Calculated properties

- Y3Sc2InP6 in P3m1, V(Y)⁰ defect (site 3 of 3), vs. pure elements, 48 atoms/cell: GGA-PBEsol energy of formation 6.19 eV
- InGaSSe in R3m, V(In)⁰ defect, vs. pure elements, 28 atoms/cell: PBE+D3(BJ) energy of formation 2.58 eV